Calculated properties

DD-PBE0 on HSE06 geometries run on monoclinic ZrO2 in P21/c, Y_Zr-Y_Zr pair, charge -1, spin 1/2, about C1 symmetry, nucleus: Zr with 7 O at 2.06 to 2.24 Å, 2.12 Å from the atom with the most spin (remark: this charge is never the stable one; the isotropic part is numerically unsure by about 3 MHz; the isotropic part lacks core polarization) finished: isotropic hyperfine parameter a for zirconium-91 = 11.6 MHz
optB88-vdW//rev-vdW-DF2 run on reaction SiF* → F* + Si* on Si-terminated NbSi2(10-12) precovered with 13.7 Si per nm², 1.53 nm² cell (remark: the same calculation in rev-vdW-DF2 missed its lab check on clean surfaces' barriers; the surface itself rearranges; the layer has a lower arrangement that the search missed) finished: Ea from the adsorbed reactant = 0.55 eV, activation barrier for the back reaction starting from separately adsorbed products = 1.12 eV